{"formula": "a shorted capacitor of polar (Pca21) Hf0.5Zr0.5O2 (001) between Mo(110) electrodes", "case": "8 cation planes thick, ordered alloy, bcc Mo strained to fit the film, abrupt single-domain model, polarization counted from cubic fluorite, with W in place of the metal of the electrode's first plane at its top interface, polarized toward the top interface, at the interface that the polarization points toward", "xc": "r2SCAN+rVV10", "remark": "not checked against measurements", "interplanar distance from the film's interfacial cation layer to the nearest electrode plane [Å]": 2.56, "buckling Δz of the first electrode plane [Å]": 0.34, "areal Bader charge density of the nearer half of the electrode [e/nm²]": -0.13, "average atoms-in-molecules (AIM) charge q(O) of the film's outermost oxygen [e]": -1.26, "largest outward offset of the film's O from its terminal cation layer [Å]": 0.90}
{"formula": "Li/In co-substituted wurtzite ZnO with cation-site fractions of 25% Li and 25% In", "case": "stress-free, one quasi-random Zn24Li12In12O48 cell, uniform polarization reversal through the layered hexagonal structure", "xc": "DFT (LDA)", "remark": "the same calculation in r2SCAN+rVV10 missed its lab check; real films switch at far lower fields", "forward intrinsic coercive field (maximum-slope estimate from the switching path) [MV/cm]": 6.7, "intrinsic coercive field for backward switching, from the steepest slope of the energy path [MV/cm]": 7.2}
{"formula": "H₃PO₄-induced Si–O bond scission in Si(CH₃)(OH)₂–OSiH₃ (low-k OSG cluster model) in water", "case": "2 further explicit waters, etchant at 1 mol/L, an alternative to the lowest path found, associative path", "xc": "LC-ωPBE-D3(BJ)/SMD//B3LYP-D4", "remark": "this method missed its lab check", "ΔG‡(25 °C, largest rise from reactants or any earlier minimum) [kJ mol⁻¹]": 76.9}
{"formula": "bare rutile GeO2(110)", "case": "ordered monolayer of the carboxylic acid C13H26O2 (R-COOH → RCOO* + H*, R = dodecyl, H* on a surface anion)", "xc": "r2SCAN+rVV10 on rev-vdW-DF2 geometries", "remark": "this kind of calculation missed its lab check; sensitive to the slab's thickness; at one density or more, protons moved, so the layer isn't quite the equation's product", "grafting density σ with minimum energy per molecule (σ = 2.8, 3.74 or 4.2) [molecules/nm²]": 2.80}
{"formula": "bixbyite In₂O₃", "sg": "Ia3̄, No. 206", "case": "point defect Se_O, net spin 1 μB at charge +3 and 0 μB at charge +2, in a metastable form at charge +3", "xc": "DD-r2SCAN", "remark": "it has rearranged away from the named sites; one charge is never the lowest (negative U); the host also self-traps holes; such barriers missed their lab check, and real ones can be far lower", "classical h⁺ capture barrier (CCD curve crossing, q_initial = +2) [eV]": 0.04, "Marcus hole-capture barrier, q = +2 [eV]": 0.05}
{"formula": "clean Ir(111)", "case": "ordered monolayer of the thiol C11H22S (R-SH → RS* + ½ H2, R = undec-10-enyl), 5.24 molecules per nm², 1 per cell", "xc": "optB88-vdW on rev-vdW-DF2 geometries", "remark": "this kind of calculation missed its lab check; such changes were mostly too negative; noisy by about 0.05 eV", "coating-induced work function change [eV]": -1.89}
{"formula": "zircon (ZrSiO₄)", "case": "Liᵢ migration, path: the lowest for long-range travel along one line, charge +1", "xc": "hybrid DFT (HSE06)", "remark": "not checked against measurements", "lowest eigenvalue of the saddle-point elastic dipole tensor relative to the orientation-averaged ground state (positive for lattice expansion) [eV]": -2.1, "second-largest eigenvalue of the migration dipole tensor P_sad − ⟨P_gs⟩, ground state averaged over its orientations, positive sign for dilation [eV]": -1.1, "maximum eigenvalue of the elastic dipole difference P_saddle − ⟨P_gs⟩, with ⟨ ⟩ the average over orientations (positive = expansive) [eV]": 1.4}
{"formula": "amorphous multicomponent oxide with In, Ga and Zn cations in a mole ratio of 5:1:6", "case": "O atom (bonded to 2 In and 2 Zn; 2.96 Å from the defect) at an O vacancy (charge 0; the missing O was bonded to 1 In and 2 Zn; nearest metals In at 1.3 Å, Zn at 1.7 Å, Zn at 2.7 Å, Zn at 2.8 Å and Zn at 3.2 Å)", "xc": "LAK on r2SCAN geometries", "remark": "such values missed their lab check; a learned potential made the glass; includes a lasting rearrangement of the glass; the sign means little, as η is near 1", "¹⁷O QCC (C_Q) [MHz]": 3.65}
{"formula": "amorphous indium zinc oxide with an atomic In:Zn ratio of 1:2", "case": "Zn atom (bonded to 4 O; 2.95 Å from the defect) at an O vacancy (charge +2; the missing O was bonded to 1 In and 3 Zn; nearest metals Zn at 2.3 Å, In at 2.4 Å, Zn at 2.8 Å, Zn at 2.9 Å and Zn at 3.0 Å)", "xc": "DFT (r2SCAN)", "remark": "such values missed their lab check; a learned potential made the glass; the sign means little, as η is near 1", "⁶⁷Zn quadrupolar coupling constant C_Q [MHz]": 23.9, "EFG asymmetry parameter η": 0.91}
{"formula": "monoclinic ZrO2", "sg": "P21/c", "case": "Sr on Zr's site, charge -1, spin 1/2, about C1 symmetry, nucleus: O with 2 Zr at 2.04 to 2.11 Å, 1 O at 2.09 Å and 1 Sr at 2.38 Å, with the most spin", "xc": "r2SCAN on HSE06 geometries", "remark": "this charge is never the stable one; in a test radical the isotropic part was over 25% off the all-electron value", "a_iso(¹⁷O) [MHz]": -82.3, "uniaxial hyperfine constant b of the oxygen-17 nucleus (A∥ = a + 2b) [MHz]": -86.0}
{"formula": "an O vacancy holding one H in amorphous In-Sn oxide (In:Sn = 9:1)", "xc": "hybrid DFT (HSE06)", "remark": "a learned potential made the glass; not checked against measurements; in r2SCAN it would probably ionise first at most sites", "standard deviation over sites of the lowest single-hop barrier, charge +1, from H on metal to a hydroxyl [eV]": 0.24, "σ of the lowest single-hop E_m over sites (H transfer from metal to metal, charge +1) [eV]": 0.69}
{"formula": "gas-phase ligand exchange TiHCpCl2 + AlH3 → TiH2CpCl + AlH2Cl", "xc": "ωB97X-D3(BJ)", "molar reaction entropy Δ_rS at T = 298 K and p = 1 bar [J/(mol K)]": 20.6, "zero-point energy correction to the reaction enthalpy [kJ mol⁻¹]": 0.1}
{"formula": "O vacancy with added NH near the Al₂O₃/Si(001) interface", "case": "0.2 Å into the amorphous Al2O3 from interface 1, the upper (001) face of Si against Al2O3", "xc": "hybrid DFT (HSE06)", "remark": "one site in one model; the passivant doesn't stay bonded at the defect; its rebonding leaves an atom further out short of a bond", "total spin magnetization in charge state -1 [μB]": 1, "highest Hirshfeld atomic spin density, on Si, q = -1 [μB]": 0.52}
{"formula": "O vacancy with added N near the interface of Al₂O₃ on the (0001) face of 4H-SiC", "case": "0.8 Å into the amorphous Al2O3 from interface 1, the Si face, (0001), of 4H-SiC against Al2O3", "xc": "DFT (r2SCAN)", "remark": "one site in one model; shallow levels aren't counted; includes a wider rearrangement of the stack", "favoured charge state with the Fermi energy at the 4H-SiC VBM [e]": 0.00, "most stable charge state when E_F lies at the CBM of 4H-SiC [e]": -1}
{"formula": "amorphous gallium zinc oxide with an atomic Ga:Zn ratio of 1:1", "case": "Zn atom (bonded to 4 O at 1.88 to 2.07 Å), defect-free, quenched sample 3", "xc": "HSE06 on r2SCAN geometries", "remark": "such values missed their lab check; a learned potential made the glass", "⁶⁷Zn quadrupolar coupling constant C_Q [MHz]": 24.4}
{"formula": "a single Cl adatom on Zr(0001)", "xc": "transition-state theory on RPBE with PBEsol's prefactor", "remark": "the same calculation in r2SCAN+rVV10 missed its lab check on barriers; the program warned about an electronic state; the slab's magnetism may be an artefact; only a scale, as the barrier is under 3 kT", "site-to-site jump frequency per path along the easiest direction at 400 °C [s⁻¹]": 1.8e+11}